Computed values

According to r2SCAN meta-GGA, TiAlB<sub>4</sub> in Immm, orthorhombic has a mass density of 3.85 g/cm^3, a ΔE vs. competing phases of 57 meV/atom, a cohesion energy of 6.03 eV per atom and a total density of states (TDOS) at E<sub>F</sub> of 0.20 per eV per atom.
At the r2SCAN+rVV10 level, Mn<sub>2</sub>ZnAs<sub>2</sub> in P-4m2, tetragonal shows a mass density of 5.46 g/cm^3, a ΔE vs. competing phases of 44 meV/atom and a cohesion energy of 3.27 eV per atom.
According to r2SCAN meta-GGA, ScNb<sub>2</sub>B<sub>2</sub> in P4/mbm, tetragonal has a mass density of 6.41 g/cm^3, a ΔE vs. competing phases of 198 meV/atom, a cohesion energy of 6.34 eV per atom and a total density of states (TDOS) at E<sub>F</sub> of 0.76 per eV per atom.
At the r2SCAN meta-GGA level, orthorhombic polyethylene (CH<sub>2</sub>) shows a total magnetic moment per atom of 0.00 μ_B/atom.